DFT results

Task: estimate the MS-B86bl result for a (010)-oriented surface of HgAg2GeSSe3 (Cm) (16.6 Å thick layer).
Answer: CBM depth below vacuum 4.97 eV

Task: estimate the AM05 result for a (11-20)-oriented surface of SrLiP (P6_3/mmc) (8.7 Å thick layer).
Answer: CBM depth below vacuum 1.67 eV

Q: What does r2SCAN+D3(BJ) give for a sheet of H2P2ZrO6 (P-3) (1 layer)?
A: The CBM depth below vacuum is 1.80 eV.

Task: estimate the r2SCAN+D3(BJ)-ATM result for a 2D slab of zirconium fluoride (Ccce) (number of layers: 2).
Answer: CBM depth below vacuum 4.06 eV

Task: estimate the MGGAC result for a (010)-oriented surface of Cd2PbSeTe2 (Cm) (11.3 Å thick layer).
Answer: CBM depth below vacuum 3.47 eV

Q: What does HISS+SOC give for a (010)-oriented surface of NbAgCs2S4 (Fddd) (14.1 Å thick layer)?
A: The CBM depth below vacuum is 2.44 eV.

Task: estimate the LDA result for a 2D slab of Bi4ScSbTe9 (Cm) (layer number N = 1) (remark: doubtful).
Answer: CBM depth below vacuum 4.46 eV

Task: estimate the TASK result for a (001)-oriented surface of NbNa3Se4 (I-43m) (7.4 Å thick layer).
Answer: CBM depth below vacuum 3.76 eV

Q: What does PBEsol give for the (010) surface of FeTa2O6 (C2/m) (7.5 Å film)?
A: The CBM depth below vacuum is 3.60 eV.

Task: estimate the HSE06 result for a (110)-oriented surface of PbRa2TeO6 (Fm-3m) (12.3 Å thick layer).
Answer: CBM depth below vacuum 2.66 eV

Task: estimate the PBEsol result for a (110)-oriented surface of AlLiRb2H6 (Fm-3m) (8.4 Å thick layer).
Answer: CBM depth below vacuum 2.33 eV

Task: estimate the PBEsol result for the neutral S_{Sn} defect in a sheet of SnZrS4 (simulation box of 36 atoms) (remark: doubtful).
Answer: CBM depth below vacuum 5.36 eV

Q: What does r2SCAN give for a (100)-oriented surface of Hg2MgTe3 (Imm2) (9.2 Å thick layer)?
A: The CBM depth below vacuum is 3.99 eV.

Q: What does PBEsol give for a (001)-oriented surface of TlNa4I5 (Immm) (11.5 Å thick layer)?
A: The CBM depth below vacuum is 2.13 eV.

Task: estimate the HSE06 result for a (100)-oriented surface of InYSe3 (P2_1/m) (13.9 Å thick layer).
Answer: CBM depth below vacuum 3.60 eV

Task: estimate the HSE06 result for a (11-20)-oriented surface of ZnBeS2 (Cm) (3.6 Å thick layer).
Answer: CBM depth below vacuum 2.38 eV

Q: What does PBEsol give for a (100)-oriented surface of ordered AgIn0.5Ga0.5SeTe (C2) (12.5 Å thick layer)?
A: The CBM depth below vacuum is 5.22 eV.

Q: What does sX-LDA give for the (11-20) surface of Mg3N2 (R-3c) (10.8 Å film)?
A: The CBM depth below vacuum is 2.38 eV.

Task: estimate the HSE06 result for the (100) surface of FrNaH2 (P4/nmm) (9.0 Å film).
Answer: CBM depth below vacuum 0.83 eV

Task: estimate the HSEsol result for a (010)-oriented surface of PbSbO2I (P2_1/m) (10.6 Å thick layer).
Answer: CBM depth below vacuum 2.87 eV

Task: estimate the WC result for a (110)-oriented surface of SnCuScS3 (Cmc2_1) (10.8 Å thick layer).
Answer: CBM depth below vacuum 3.79 eV

Experimentally, CuI (F-43m) has an electron affinity of 3 eV.
Q: What does PBEsol give for a (110)-oriented surface of gamma-cuprous iodide (F-43m) (8.4 Å thick layer)?
A: The CBM depth below vacuum is 2.92 eV.

Task: estimate the optB86b-vdW result for a sheet of SnPt2S2Se4 (C2/m) (2 layers).
Answer: CBM depth below vacuum 4.79 eV

Q: What does HISS+SOC give for a 2D slab of HgPH3 (P2_1/m) (number of layers: 2)?
A: The CBM depth below vacuum is 2.79 eV.

Task: estimate the HISS result for a (11-20)-oriented surface of Al3RhS6 (R-3) (12.0 Å thick layer).
Answer: CBM depth below vacuum 5.42 eV

Q: What does HSEsol give for a (010)-oriented surface of Ge3SSeTe (Cm) (9.9 Å thick layer)?
A: The CBM depth below vacuum is 4.13 eV.

Task: estimate the HISS result for Sn substituting for Bi (next to 2 S and 4 Te) in a sheet of Bi2Sb4S4Te5 (1 in 4) (remark: doubtful).
Answer: CBM depth below vacuum 5.20 eV

Q: What does HSE06 give for the (100) surface of InGa4PAs4 (Imm2) (8.1 Å film)?
A: The CBM depth below vacuum is 3.74 eV.

Q: What does HSE12s+SOC give for the (001) surface of InGaAl2O6 (C2/c) (7.8 Å film)?
A: The CBM depth below vacuum is 4.70 eV.

Task: estimate the vdW-DF2 result for the (010) surface of sanguite (KCuCl3) (P21/c) (13.7 Å film) (remark: not the ground state).
Answer: CBM depth below vacuum 5.38 eV

Q: What does GAM give for a (100)-oriented surface of CaK2Br4 (C2/m) (6.1 Å thick layer)?
A: The CBM depth below vacuum is 1.80 eV.

Task: estimate the r2SCAN+rVV10 result for a (100)-oriented surface of zirconium(IV) sulfide (P2_1/m) (14.4 Å thick layer).
Answer: CBM depth below vacuum 4.89 eV